crystal	space group	system	experiment	functional	remark	net magnetic moment [μB/atom]
tetragonal CuMnAs	P4/nmm	+1.5% biaxial strain in the (001) plane	-	PBE	-	0.00
Mn	I-43m	-	-	PBE	doubtful	0.33
Co	Fm-3m	-	saturation moment per atom 1.7 μB (close-packed cubic)	r2SCAN	-	1.83
LaMnPS	P4/nmm	at 8 GPa	-	PW91	-	0.42
NaCrO2	C2/m	+3% uniaxial strain along [001]	-	PBE	-	0.00
cubic SrVO3	Pm-3m	spins alternating (111) planes	-	HSEsol	doubtful: a missing or small moment may come from starting with too little spin, or none	0.00
Fe5Ni	P-6m2	on the lattice of Ru5Ni	-	LDA	-	2.25
lithium iron(III) diphosphate (LiFeP2O7)	P21	+3% biaxial strain in the (001) plane, other dimensions held	-	PBEsol	-	0.45
AgCr2CuSe4	Cm	+3% biaxial strain in the (001) plane	-	LDA	-	0.75
Co3Ni4Cu3	P3m1	-3% biaxial strain in the (0001) plane, other dimensions held	-	PBEsol	-	0.64
Cr2AlNbSe6	R3	-0.75% biaxial strain in the (0001) plane	-	PBEsol	-	0.40
TiTaO4	P-421m	-0.75% biaxial strain in the (001) plane	-	PBEsol	-	0.15
FeNi6Pt	P4/mmm	+1.12% shear strain between [100] and [001]	-	r2SCAN	-	0.97
Ca4CrO6	C2/c	-	-	PBE+U	-	0.18
Al3O6V	Pc	-	-	PBE+U	-	0.20
cubic perovskite BFO	-	-	BiFeO3 (perovskite): saturation moment per atom 0.01 μB (in a saturating field, 5 K, weak ferromagnetism of canted antiferromagnet, epitaxial film, SQUID magnetometry)	PBEsol	-	0.54